Cs2AgNiO4 in #38, temperature: 300
functional: HSE06
fraction of the scattering of heat-carrying phonons arising from four-phonon (4ph) processes in an HSE06 Boltzmann transport calculation at room temperature: 23.0 %
Λ at κ_cum/κ_L = 0.5 (HSE06 phonon BTE, 300 K): 6.4 nm

In7Ir9S24 in #146
functional: r2SCAN+rVV10
density: 7.34 g/cm^3
energy above the convex hull of competing phases: 59 meV per atom
cohesive energy: 4.56 eV/atom

Y3Al3Cr2O12 in #230, (110)-oriented surface
functional: r²SCAN
remark: may be polar
surface energy per unit area: 2.03 J/m²

ScNi2Ge in Fm-3m
functional: linear response in r2SCAN
electron-phonon mass enhancement parameter λ: 1.21

NaSiB6 in #64
functional: r2SCAN+rVV10
B_0: 160 GPa

Na2PdH4 in #139
functional: r²SCAN
formation energy: -0.32 eV/atom

Cu2HfTa2WO11 in C2/c, temperature: 300
functional: Boltzmann equation in r2SCAN+U
average lattice thermal conductivity at room temperature (r2SCAN+U): 2.56 W/(m K)
lowest directional κ_L at room temperature (r2SCAN+U, phonon BTE): 2.16 W/(m K)
κ_L,max/κ_L,min at room temperature from the r²SCAN+U phonon BTE: 1.48
mean fractional phonon linewidth ⟨Γ/ω⟩ at room temperature from r²SCAN+U: 2.6 %
wave-like tunneling fraction of the lattice thermal conductivity at room temperature from the Boltzmann transport equation with r2SCAN+U: 21.30 %

Rb6BaBi7O21 in #148, start: r²SCAN
functional: G₀W₀@r2SCAN
G0W0 band narrowing at the Fermi level (r2SCAN starting point): -16 %
r2SCAN+G0W0 occupied QP bandwidth: 11.80 eV

Cu3Ag in #129
functional: r2SCAN, quasi-harmonic to first order
α_V/3 at room temperature (r2SCAN): 17.2 ppm/K
average linear thermal expansion coefficient from 300 to 1000 K calculated with r2SCAN: 17.9 ppm/K
r2SCAN Grüneisen parameter γ at room temperature: 2.29
α_V B_T (300 K, r²SCAN): 7.00 MPa/K

InTi3N2 in #194, spin-orbit: if heavy
functional: r²SCAN
logarithmic average phonon frequency ω_log in r2SCAN, including any spin-orbit correction: 32.6 meV
intrinsic London penetration depth from r²SCAN, with any correction for spin-orbit coupling: 90 nm
clean-limit coherence length (r2SCAN, with any SOC correction): 29 nm
superconducting gap variation across the Fermi surface (r2SCAN, SOC-corrected where applicable): 46 %
r2SCAN λ⟨ω²⟩ with spin-orbit correction where applied: 1093 meV²
depairing current density J_d of the defect-free crystal: 43 MA/cm²

delafossite CuInO2, temperature: 300
functional: Boltzmann equation in the hybrid HSE06
HSE06 lattice thermal conductivity κ_lat at room temperature, averaged over x, y and z: 31.9 W/(m K)
lowest principal lattice thermal conductivity (LTC) at room temperature from an HSE06 phonon BTE calculation: 26.83 W/(m K)
lattice thermal conductivity anisotropy ratio κ_max/κ_min at room temperature (BTE, HSE06): 1.56
average phonon broadening relative to mode frequency at room temperature from the BTE with the HSE06 hybrid functional: 1.10 %
ratio of coherences' conductivity κ_C to total lattice thermal conductivity at room temperature (Boltzmann equation, HSE06): 0.00 %

KNaAl2Sb8 in #31, temperature: 600, bands: hse06, carriers: electrons, doping: 19
functional: strained cells' levels (r2SCAN, without spin-orbit coupling)
electron deformation potential: 3.6 eV

Sc3Hf2TaB12 in #191, (30-34)-oriented surface
functional: r²SCAN
WF: 3.86 eV

PbBiTe2I in #11
functional: HSE06+D3
calculated E_g^dir: 0.52 eV
density: 7.58 g/cm^3
energy above the convex hull of competing phases: 52 meV per atom

IrGaSi in Cmce
functional: r²SCAN
B_0: 175 GPa

Zr3BeB5 in #189
functional: phonons alone in PBEsol, at 300 K
300 K mean free path of conduction electrons: 19.9 nm